Computed values

Q: What does HSE06+D3 give for C4H11NO2S (space group Pmn21)?
A: The calculated minimum direct energy gap is 8.096 eV and the harmonic average of the effective mass of holes over crystal directions is 1.469 m0.

Q: What does DFT-HSE06 give for InAl7As7P (space group Cm, No. 8) ((100)-plane biaxial strain: +3%, cell clamped out of plane)?
A: The calculated minimum direct energy gap is 2.030 eV.

Q: What does LAK give for C7Si (space group P-4m2, No. 115)?
A: The calculated minimum direct energy gap is 3.093 eV.

Q: What does GW (G0W0@r2SCAN) give for K4NiPdS4 (space group C2/m, No. 12)?
A: The calculated minimum direct energy gap is 2.231 eV.

Task: estimate the HSE06+D3 result for La2Te2S (space group R-3m, No. 166) (-1.5% isotropic strain within the (0001) plane).
Answer: calculated minimum direct energy gap 1.778 eV, harmonic average of the effective mass of holes over crystal directions 0.554 m0, energy relative to the unstrained structure 3.514 meV atom⁻¹ and direction-averaged in-plane stress σip (positive for tension) -1.019 GPa

Task: estimate the DFT-HSE06 result for CdHgSe2 (space group P-4m2).
Answer: calculated minimum direct energy gap 0.677 eV

Task: estimate the r2SCAN+D3(BJ) result for B6P2AsSb3 (space group P3m1, No. 156).
Answer: calculated minimum direct energy gap 0.612 eV

Task: estimate the DFT (LDA) result for C17H10N5O8S4 (space group P-1, No. 2).
Answer: calculated minimum direct energy gap 0.790 eV

Task: estimate the DFT-HSE06 result for La2TaNbN4O2 (space group Pm, No. 6) (using the Y2TaNbN4O2 cell parameters).
Answer: calculated minimum direct energy gap 3.194 eV and harmonic average of the effective mass of holes over crystal directions 1.123 m0

Task: estimate the DFT-HSE06 result for Ba6ZrO8 (space group Fm-3m, No. 225).
Answer: calculated minimum direct energy gap 4.031 eV

Q: What does DD-r2SCANH give for alpha-CF4 (space group C2/c) (at 1 GPa)?
A: The calculated minimum direct energy gap is 17.35 eV.

Q: What does DFT-PBEsol give for Cu4Cd2SnSiS2Se6 (space group Cm, No. 8) (+2% uniaxial deformation along [001]) (remark: doubtful: the gap is so narrow that the bands may be crossed or inverted)?
A: The calculated minimum direct energy gap is 0.059 eV.